First-principles data

Crystal & Space group & Theory & Volume per atom [Å³ per atom] \\
\hline
OsFe$_{2}$ZrB$_{2}$ & Cmmm & MS-B86bl & 11.4 \\
AlRh$_{3}$ & Pmmn & r2SCAN meta-GGA & 13.7 \\
HgCd$_{4}$S$_{4}$Se & R3m & r2SCAN meta-GGA & 26.2 \\
Ga$_{3}$Cu$_{3}$Ti$_{2}$Hf & Amm2 & DFT (PBEsol) & 14.7 \\
Al$_{3}$TiHf$_{2}$ & P6$_{3}$/mmc & MACE-MPA-0 (machine-learned potential) & 17.8 \\
InAl2Sb3 & Cc & DFT (PBEsol) & 30.8 \\
Bi$_{2}$Sn$_{3}$Au$_{3}$Sb & P1 & r2SCAN meta-GGA & 26.5 \\
HfCoSi3 & Cmmm & r2SCAN meta-GGA & 14.6 \\
Pd$_{2}$IrGe$_{4}$ & P-1 & PET-OMat-S (machine-learned potential) & 17.2 \\
Ti2CuAl3 & P63/mmc & PET-OMat-S (machine-learned potential) & 15.4 \\
In3AsSb2 & Cmc21 & DFT (PBEsol) & 25.8 \\
Ti3WIr2 & P4/mmm & r2SCAN meta-GGA & 15.2 \\